Simulation summary

Hf2Se4I3Br [P1, No. 1] | RS-DDH | computed bandgap 2.32 eV
Ca2AlC4 [I4/mmm] | DFT (LDA) | density of states N(E) averaged over approximately E_F ± 0.2 eV 0.562 states/eV per atom
Cs2RbInF6 [R-3, No. 148] | vdW-DF | formation energy from the elements -3.13 eV/atom
VTiCN [R3m, No. 160], under an applied pressure of 7.5 GPa | DFT-r2SCAN | softest optical mode frequency at q = 0 (negative if unstable) 200.1 cm-1
GaAl3AsBi3 [P3m1, No. 156] | MACE-MPA-0 (machine-learned potential) | elastic constant C44 16.83 GPa | isotropic Poisson ratio (VRH) 0.334 | speed of sound (longitudinal, polycrystalline) 3.505 km/s | v_t (polycrystal) 1.751 km/s | Debye temperature Θ_D from the average sound velocity 185.9 K
InGaAl2Sb3As [Cm, No. 8] | DFT-r2SCAN | m_h* (harmonic average over directions) 0.149 m₀
K2AuH [R-3m, No. 166] | DFT-PBEsol | static relative permittivity 8.2
ScGaAlN3 [P3m1], +1% uniaxial strain along [1-100], other dimensions held | PET-OMat-S (machine-learned potential) | total energy per atom referenced to zero strain 1.335 meV atom⁻¹ | uniaxial stress (tension positive) 4.232 GPa
PdTa2S4Se2 [C2/m] | HSE06+D3(BJ) | cell volume per atom 18.9 Å3/atom
double perovskite Ba2InTaO6 | DFT-PBEsol | formation energy from the elements -2.77 eV/atom
Na2SnGeBr6 [R3, No. 146] | DFT-HSE06 | computed smallest direct gap 2.368 eV
Mg2Zn3O5 [I4/mmm], +2% biaxial strain in the (001) plane | DFT-PBEsol | cell volume per atom 9.8 Å3/atom
Rh3Al5 [P-6m2, No. 187] | optB86b-vdW | cell volume per atom 14.8 Å3/atom
AgLiMgO2 [C2/m] | DFT-HSE06 | formation energy from the elements -1.47 eV/atom
In2NAs [P3m1, No. 156] | DFT-r2SCAN (remark: doubtful) | Drude plasma energy ħω_p along the c axis 1.595 eV
Ba2Ca2O2SeTe [P3m1, No. 156] | DFT-PBEsol | elastic constant C13 35.55 GPa | elastic constant C33 61.06 GPa | elastic constant C44 23.52 GPa | isotropic Poisson ratio (VRH) 0.329 | speed of sound (longitudinal, polycrystalline) 3.907 km/s | v_t (polycrystal) 1.973 km/s
ordered Mg0.2Cd0.8S [I-4, No. 82] | DFT-PBEsol | Debye temperature Θ_D from the average sound velocity 233.4 K
Ba2GaSbO6 [Fm-3m, No. 225] | DFT (LDA) | incompressibility 174 GPa
Hg6S5Te [P3m1, No. 156] | DFT-PBEsol (remark: without LO-TO splitting) | top zone-centre optical mode 278 cm-1
Li3PSe4 [P-43m, No. 215] | DFT-PBEsol | m_h* (harmonic average over directions) 1.662 m₀ | VRH shear modulus G 4.45 GPa | modulus of elasticity (Hill average) 11.50 GPa | elastic constant C11 21.27 GPa | elastic constant C12 3.22 GPa
NiAs-type MgSe, (0001) in-plane biaxial strain of +2% | LAK | cell volume per atom 21.5 Å3/atom
PbGaAlS4 [P4/nbm, No. 125] | revTPSS | computed bandgap 1.88 eV
rock-salt PbSe [Fm-3m], +3.6% shear strain between [001] and [110] | MN12-SX | computed bandgap 0.88 eV; vs lab value: unstrained PbSe (Fm-3m): band gap = 0.27 eV (approximate)
Ca6Se3TeS2 [C2/m] | DFT-PBEsol | formation energy from the elements -2.01 eV/atom